First-principles data

Compound  Space group  System  Theory  Remark  Surface energy [J/m²]
MgAg6Sn  P4/mmm  (100) surface  DFT-r2SCAN  -  0.9
eta-Zr3Zn3O  -  (311) surface  DFT-r2SCAN  -  1.7
Ca2ZrO4  C2/m  (100) surface  DFT-r2SCAN  -  0.7
ThCr2Si2C  P4/mmm  (001) surface  DFT-PBEsol  -  2.1
Cu2ZnSiSe2S2  C2  (30-1) surface  DFT-r2SCAN  -  0.5
Li5NbO5  C2/m  (101) surface  DFT-r2SCAN  -  0.9
chalcopyrite CdSiAs2  I-42d  (102) surface  DFT-r2SCAN  -  0.7
Y3Cu2Ga  P-3m1  (11-20) surface  DFT-r2SCAN  -  1.1
BaVTeO6  P-31c  (11-24) surface  DFT-r2SCAN  -  0.6
SrPdPtAs2  P21/c  (101) surface  r2SCAN+rVV10  -  0.9
LiSrAs  Pnma  (001) surface  r2SCAN+rVV10  -  0.9
Ca6ZrS8  Fm-3m  (211) surface  DFT-r2SCAN  -  1.0
Na6GaGe2  C2/m  (010) surface  r2SCAN+rVV10  perhaps lowered by a distortion  0.2
Mn2ScO6  P-31m  (2-1-12) surface  DFT-r2SCAN  -  1.1
Mo3Ir  Pm-3n  (100) surface  DFT-PBEsol  -  3.2
OsSe2  Pa-3  (111) surface  DFT-r2SCAN  -  1.5
CaFeO4  I41/a  (101) surface  DFT-r2SCAN  -  0.9
Be2GeSiP4  I-4  (123) surface  DFT-r2SCAN  may be polar  1.3
Na4Si23  Pm-3n  (211) surface  DFT-r2SCAN  -  0.8
La2Zr2O7  C2/m  (20-1) surface  DFT-r2SCAN  -  1.0
VAl  P4/mmm  (110) surface  DFT-r2SCAN  -  1.9
PrIrIn2  Cmcm  (112) surface  DFT-r2SCAN  -  1.0
La3Co2TlSn6  Cmmm  (021) surface  r2SCAN+rVV10  -  1.1
HfZr7  Immm  (011) surface  DFT-r2SCAN  -  2.0